DFT results

HSE06 gives a Si atom (bonded to 4 O at 1.56 to 1.67 Å; 4.1 Å from the defect's centre; 0.4 Å into the amorphous SiO2 from the interface) at interstitial O (charge 0; 1.3 Å into the amorphous SiO2 from the interface) in a stack of (100)-oriented orthorhombic HfO2 on amorphous SiO2 (remark: one small model of the interface) an IAO partial charge on Si in the ground state of 1.77 e.
transition-state theory on RPBE//r2SCAN+rVV10 predicts that the reaction F* + H* → HF(g) (recombinative desorption) at the two atoms of one dimer (Ge-F and Ge-H) on otherwise clean Si(001)-2×1 (2.36 nm² cell) (remark: r2SCAN+rVV10 missed its lab check on barriers) has a log10(k/s⁻¹) at 400 °C of 1.8, a log10(k/s⁻¹) at 600 °C of 4.4, a log10(k/s⁻¹) at 800 °C of 6.1 and a log10(k/s⁻¹) at 1000 °C of 7.2.
r2SCAN-D4//ωB97X-D3(BJ) predicts that the gas-phase dissociative ionization e⁻ + SiClBrI2 → SiClI2 + Br⁺ + 2 e⁻ (remark: not checked against measurements) has a thermochemical reaction threshold ΔE(0 K) of 15.38 eV.
B2GP-PLYP-D3(BJ)//ωB97X-D3(BJ) predicts that the dissociative attachment process e + CHCl2Br → Cl⁻ + CHClBr in the gas phase (remark: not checked against measurements) has a thermochemical reaction threshold ΔE(0 K) of -0.43 eV.
PW6B95-D3(BJ)//ωB97X-D3(BJ) predicts that an intermediate minimum on the potential energy surface for the gas-phase ligand exchange Rh(CH2CHCH2)(CO)2 + Si2H6 → RhH(CO)2 + CH2CHCH2SiH2SiH3 (singlet, Rh–C not yet broken, Rh–H already formed, no other reacting bond present) (remark: not checked against measurements) has an enthalpy change from the free reactants at 298 K of -11.8 kJ/mol.
RPBE on r2SCAN geometries gives the N recoil in AlN (space group No. 186) (wurtzite-type, 192-atom supercell at 0 K, one trajectory, recoil atom 4-fold coordinated by Al, launched with 39.1 eV along [-0.37 1 -0.63 0.32], 20° from head-on with a bonding partner, Al atom 1.8 Å along the launch line and 0.7 Å off it) (remark: not checked against measurements) a stored energy E_stored of the displacement damage after structural relaxation of 8.99 eV.
optB88-vdW//rev-vdW-DF2 predicts that the elementary step CH3CH2CH2* → CH3CH2CH* + H* on the Ru/Si-terminated (110) surface of RuSi in the CsCl structure type (remark: the same calculation in rev-vdW-DF2 missed its lab check) has a forward activation barrier from the adsorbed reactant of 0.81 eV.
PBEsol predicts that a single adsorbed Mo atom on Mo(110) surface-alloyed with Ru to 25% of the top layer (remark: not checked against measurements; the added element's arrangement is assumed) has an activation energy for adatom hopping along the easiest direction of 0.965 eV.